Calculated properties

At the hybrid DFT (HSE06) level, GaBr2 (space group Pnna) shows a net magnetic moment of 0.0 μB/atom. At the DFT (r2SCAN) level, InNiZr (space group Pmma) shows a net magnetic moment of 0.0 μB/atom. At the r²SCANh level, Ag2BeGeSe4 (space group I-4) shows a net magnetic moment of 0.0 μB/atom. At the DFT (r2SCAN) level, Ca4Cu3Mn2O4S4 (space group Ibam) shows a net magnetic moment of 0.0 μB/atom. At the DFT (r2SCAN) level, TcSb₂ (space group Pnnm) shows a net magnetic moment of 0.3 μB/atom. According to r²SCAN+D4, β-gallium(II) sulfide has a net magnetic moment of 0.0 μB/atom. According to DFT (r2SCAN), PtSc₂Ge (space group Fm3̄m) has a net magnetic moment of 0.0 μB/atom. At the DFT (r2SCAN) level, half-Heusler TiPtSn (space group F-43m) shows a net magnetic moment of 0.0 μB/atom.